Formula	Symmetry	System	Method	Result	measured
PbSc2S4	#63	-	DFT-r2SCAN	density 4.62 g/cm^3; formation energy ΔEcp relative to the most competing phases 13 meV atom⁻¹; E_coh 4.99 eV per atom	PbSc2S4 (orthorhombic): density = 4.711 g/cm³ (X-ray density)
Ge4TeSe3	P63mc	-	r2SCAN+rVV10	density 5.44 g/cm^3; formation energy ΔEcp relative to the most competing phases 6 meV atom⁻¹; E_coh 3.55 eV per atom	-
Ac3SiO2N3	P-1	no spin	r2SCAN+rVV10	density 9.20 g/cm^3; E_coh 6.36 eV per atom	-
germanous oxide	#19	-	DFT-r2SCAN	density 4.77 g/cm^3; formation energy ΔEcp relative to the most competing phases 190 meV atom⁻¹; E_coh 4.53 eV per atom	-
Chevrel-phase Mo3Se4	-	-	DFT-r2SCAN	density 6.46 g/cm^3; formation energy ΔEcp relative to the most competing phases 38 meV atom⁻¹; E_coh 4.46 eV per atom; DOS at the Fermi level 0.51 per eV per atom	density = 6.81 g/cm³ (rhombohedral Chevrel phase)
CdInF3	P4/nmm	-	r2SCAN+rVV10	density 6.24 g/cm^3; formation energy ΔEcp relative to the most competing phases -2 meV atom⁻¹; E_coh 3.61 eV per atom	-
Ba2ZnHfO5	#74	-	DFT-r2SCAN	density 7.19 g/cm^3; formation energy ΔEcp relative to the most competing phases 40 meV atom⁻¹; E_coh 5.90 eV per atom	-
Hf2BSb	#194	-	DFT-r2SCAN	density 11.03 g/cm^3; formation energy ΔEcp relative to the most competing phases 69 meV atom⁻¹; E_coh 6.07 eV per atom; DOS at the Fermi level 0.46 per eV per atom	-
pentaniobium trisilicide	#140	-	DFT-r2SCAN	density 7.13 g/cm^3; formation energy ΔEcp relative to the most competing phases 45 meV atom⁻¹; E_coh 6.45 eV per atom; DOS at the Fermi level 0.47 per eV per atom	density = 7.2 g/cm³ (β, tetragonal, from X-rays)
RbSeS	C2/c	-	r2SCAN+rVV10	density 3.46 g/cm^3; formation energy ΔEcp relative to the most competing phases 64 meV atom⁻¹; E_coh 2.97 eV per atom	-
Mg16Hf15RuN32	#115	-	r2SCANh	density 8.51 g/cm^3	-
TiV47Ga15BC16	P1	-	DFT-r2SCAN	density 6.44 g/cm^3; formation energy ΔEcp relative to the most competing phases 30 meV atom⁻¹; E_coh 5.43 eV per atom; DOS at the Fermi level 0.54 per eV per atom	-
Hf4ZnTl2C2	#160	-	DFT-r2SCAN	density 12.42 g/cm^3; formation energy ΔEcp relative to the most competing phases 153 meV atom⁻¹; E_coh 5.65 eV per atom; DOS at the Fermi level 0.50 per eV per atom	-
SrSnSe2	#123	-	r2SCAN+rVV10	density 5.26 g/cm^3; E_coh 4.09 eV per atom	-
Ti4Pt2B9	#156	-	DFT-r2SCAN	density 7.91 g/cm^3; formation energy ΔEcp relative to the most competing phases 67 meV atom⁻¹; E_coh 6.60 eV per atom; DOS at the Fermi level 0.18 per eV per atom	-
dinickel orthosilicate	#62	-	DFT-r2SCAN	density 4.95 g/cm^3; formation energy ΔEcp relative to the most competing phases 6 meV atom⁻¹; E_coh 5.58 eV per atom	density = 4.921 g/cm³ (olivine, from X-ray cell)